[PBE0-D3(BJ)//ωB97X-D3(BJ)] dissociation of ZrH4 into ZrH3 and H in the gas phase (remark: not checked against measurements): bond dissociation energy at 0 K = 2.94 eV
[B2GP-PLYP-D3(BJ)//ωB97X-D3(BJ)] gas-phase dissociation IrCp(py) → Ir(py) + Cp, py: pyridine (remark: not checked against measurements; spin-contaminated): bond dissociation energy at 0 K = 5.43 eV
[r2SCAN-D4//ωB97X-D3(BJ)] dissociation of SiH3F into SiH3 and F in the gas phase (remark: not checked against measurements): bond dissociation energy at 0 K = 6.25 eV
[ωB97M-V//ωB97X-D3(BJ)] the gas-phase dissociation C2H4 → CH2 + CH2, parent molecule: ethylene (remark: not checked against measurements): bond dissociation energy at 0 K = 7.45 eV